Crystal & Space group & System & Method & Remark & Result & observed \\
\hline
YRuPd & Imma, no. 74 & - & PBEsol & - & average volume per atom 18 Å3/atom & - \\
DyRu2BP & Cmcm & - & PBEsol & - & density 9.214 g/cm³; mean nearest-neighbor separation 2.165 Å; cell parameter a 3.816 Å; b-axis lattice constant 10.96 Å; cell parameter along the c axis 7.001 Å; avg. NN distance at the Dy site (4 neighbors) 2.642 Å & - \\
PbGeSi & P-3m1, no. 164 & -1.2% (0001) biaxial strain & HSE06 & - & average volume per atom 27 Å3/atom & - \\
TiRu2MoN4 & P-3m1, no. 164 & - & r²SCAN & - & average volume per atom 10 Å3/atom & - \\
LaHfSbO6 & P312, no. 149 & -0.5% (11-20) biaxial strain & HSE06 & - & computed energy band gap 5.2 eV & - \\
KZnBi & P4/nmm, no. 129 & - & LDA & - & average volume per atom 28 Å3/atom & - \\
ordered Ta0.5Nb0.5P & P3m1, no. 156 & - & PET-MAD-S 1.6 (machine-learned potential) & - & lowest ω_opt(Γ) (< 0 if imaginary) -71.01 cm^-1 & - \\
Pt2In3 & P-3m1 & - & optB86b-vdW & - & density of states N(E) averaged over approximately EF ± 0.2 eV 0.260 states/eV per atom & - \\
Mn3Co3Ni2 & Immm, no. 71 & +1% (100) biaxial strain & PBEsol+DMFT & - & computed energy band gap 0.0 eV & - \\
FeIr2 & Fmmm, no. 69 & - & GAM & - & density of states N(E) averaged over approximately EF ± 0.4 eV 1.093 states/eV per atom; highest spin moment of any atom 3.025 Bohr magnetons & - \\
Ti2AuAg & I4/mmm, no. 139 & - & RPA@r2SCAN & - & total energy with respect to the Pmma structure 134.3 meV/atom & - \\
IrAu3 & Pm-3m, no. 221 & - & r²SCAN & - & formation energy per atom 0.4 eV/atom & - \\
Nb3Si2 & P4/mbm, no. 127 & +0.8% (100) biaxial strain & MS1 & - & density of states N(E) averaged over approximately EF ± 0.2 eV 0.635 states/eV per atom & - \\
β-TaNO & - & 10 GPa & r2SCAN+SOC & doubtful & harmonic average of the effective mass of holes over crystal directions 1.246 mₑ & - \\
Sr2FeNbO6 & C2/m & +2.4% uniaxial strain along [010] & MS-PBEl & not the ground state & computed energy band gap 0.8 eV & unstrained Sr2FeNbO6 (cubic double perovskite, Fm-3m): band gap = 2.06 eV \\
W5Mo & C2/m, no. 12 & +1.2% (100) biaxial strain & PET-OMat-S (machine-learned potential) & - & average volume per atom 16 Å3/atom & - \\
Lu2SSe2 & Immm & -1% uniaxial strain along [001] & PBEsol & - & average volume per atom 25 Å3/atom & - \\
ZrMn6GaPb5 & P-6m2, no. 187 & - & r²SCAN & not the ground state & speed of sound (shear waves, polycrystal) 1.941 km/s; ΘD (elastic) 234.2 K & - \\
Cu2In3Bi2 & C2/m & - & HSE06 & - & density of states N(E) averaged over approximately EF ± 0.2 eV 0.326 states/eV per atom & - \\
Zr6VCrMn8 & I4/mmm, no. 139 & - & PET-OMat-S (machine-learned potential) & - & incompressibility 100 GPa & - \\
K2MnGeF6 & R-3, no. 148 & +2% (0001) biaxial strain, out-of-plane dimension fixed & PBEsol & - & computed energy band gap 2.0 eV & - \\
C7H7NO2S4 & P2_1/c, no. 14 & - & r2SCAN+D3(BJ) & - & formation energy per atom -0.2 eV/atom & - \\
Sc6ZnTe2 & P-62m, no. 189 & - & PET-OMat-S (machine-learned potential) & without LO-TO splitting & highest phonon wavenumber at q = 0 (without LO–TO splitting) 224 cm^-1 & - \\
CeYAu4In2 & P4/mmm, no. 123 & - & PBEsol & - & electron spin polarization in an energy window around EF 48.30 % & - \\